Computed values

At the rev-vdW-DF2 level, Zr(NEtMe)4 adsorbed on bare Mo(110) (molecular adsorption, coverage 0.65 nm⁻²) shows a shortest bond from adsorbate N to surface Mo of 2.28 Å.

At the RPBE level, NH2 adsorbed on bare β-Mo2N(001) (coverage 0.69 per nm², intact) (remark: the surface is metastable, as it has a lower form) shows a shortest bond from adsorbate N to surface Mo of 2.22 Å.